Simulation summary

tantalum(III) nitride in Fm-3m, unsupported nanowire of diameter 0.74 nm with its axis along [100], made, 18 atoms per repeat, as Ta9N9
functional: PBEsol on rescaled r2SCAN geometries
density of states at the Fermi level: 0.226 states/(eV atom)

hafnium(III) nitride in Fm-3m, self-supporting film (orientation (100), thickness 1.35 nm), 6 atomic layers
functional: RPBE on rescaled r2SCAN geometries
density of states at the Fermi level: 0.268 states/(eV atom)